Compound; Symmetry; System; Method; Magnetic moment per atom [μ_B/atom]
tetragonal rutile VO2 (001) surface; -; film thickness 7.1 Å; RPBE; 0.20
orthorhombic Co2PtPd (110) surface; Pmmm; film thickness 4.4 Å; DFT-PBE; 1.19
FeNiB2; -; (010) surface slab, ca. 7 Å thick, in the ordered crystal's own setting, outermost Fe sites occupied by Co; DFT-PBEsol; 0.16
Co; -; (111) surface slab, thickness of about 14 Å, with substitution of the outermost Co by Ni; LDA (VWN); 1.36